PET-MAD-S 1.6 (machine-learned potential) gives Ag2 Mg1 Pd5 (I4/mmm, #139) a single-crystal elastic constant C44 of 71.85 GPa, a Poisson's ratio (Voigt–Reuss–Hill average) of 0.363, a polycrystalline longitudinal sound velocity of 4.086 km/s, a polycrystalline transverse sound velocity of 1.895 km/s and a Debye characteristic temperature from elastic data of 254.2 K.

PBEsol predicts that As3 Ga2 In4 N3 (P3m1, #156) ((0001)-plane biaxial strain: +0.75%) has an average volume per atom of 19.9 Å³/atom.

HSE06 predicts that Ir1 Ni2 Sn1 (P4/mmm, #123) has a DOS near EF (about ±0.2 eV) of 0.416 states/eV per atom and a mean Fermi velocity ⟨vF⟩ of 5.214 10⁵ m/s.

HSE06 predicts that TiSn3O8 (Immm) (+2% biaxial strain in the (001) plane) has a unit-cell parameter a of 6.402 Å, a lattice parameter b of 6.793 Å, a lattice parameter c of 6.624 Å, a mass density of 6.134 g/cm³, a mean nearest-neighbour distance of 2.024 Å and a shortest Ti–X distance (X in the first shell) of 1.975 Å.

r2SCAN gives Mn1 Pt1 Sn1 (F-43m, #216) (same cell size and shape as UPtSn) a Debye characteristic temperature from elastic data of 184.3 K.

r2SCAN gives Ag3 Cu1 S8 Si2 Zn2 (P1, #1) (ε_[010] = -1%, uniaxial) a unit-cell parameter a of 6.381 Å, a lattice parameter b of 6.774 Å, a lattice parameter c of 7.380 Å, a mass density of 4.324 g/cm³, a mean nearest-neighbour distance of 2.234 Å and a shortest S–X distance (X in the first shell) of 2.109 Å.

LDA gives Cu2 Ge1 S3 (Cm, #8) (Imm2 ordering) a DOS near EF (about ±0.4 eV) of 0.128 states/eV per atom.

r2SCAN gives Pb2 S1 Te3 Zn2 (C2/m, #12) an average volume per atom of 31.2 Å³/atom.